Calculated properties

GdPaRh2 intermetallic (P21/m, monoclinic) | r2SCAN | density of states at the Fermi energy: 0.63 per eV per atom
SrRh2Ga5 (Immm) | r2SCAN | density of states at the Fermi energy: 0.42 per eV per atom
La2Rh3IrGe4 (P-4m2) | r2SCAN | density of states at the Fermi energy: 0.48 per eV per atom
RhAg8 intermetallic (I4/mmm, tetragonal) | r2SCAN | density of states at the Fermi energy: 0.35 per eV per atom
Sc2Rh3In intermetallic (P-3m1, trigonal) | r2SCAN | density of states at the Fermi energy: 0.19 per eV per atom
YAu9Zn3 intermetallic (C2/m, monoclinic) | r2SCAN | density of states at the Fermi energy: 0.32 per eV per atom
Y4CoAu3 intermetallic (P4/mmm, tetragonal) | r2SCAN | density of states at the Fermi energy: 0.55 per eV per atom
yttrium zinc telluride Y2ZnTe (R-3m, rhombohedral) | r²SCAN+rVV10 | density of states at the Fermi energy: 0.63 per eV per atom